Calculations on the (1 0 2̄) surface plane of alpha-LAH with r²SCAN yield a surface energy γ of 0.19 J m-2.

With r²SCAN, we obtain for the (101̄4) surface plane of Zr₂Ti₆CrMn₆Fe₉ in R3̄m a surface energy γ of 2.41 J m-2.

With r²SCAN, we obtain for the (1 1 0) surface plane of CsCl-type MgPd a surface energy γ of 1.19 J m-2.

With r²SCAN, we obtain for the (21-31) surface of Fe2P in P-62m a surface energy γ of 1.59 J m-2.